Calculated properties

TiHf2NbO8 (P2), +0.75% uniaxial strain along [010]
functional: r²SCAN
magnetization M: 0.1 Bohr magnetons per atom

CeOS (F-43m, #216)
functional: SevenNet-0 (machine-learned potential)
formation enthalpy: -2.2 eV/atom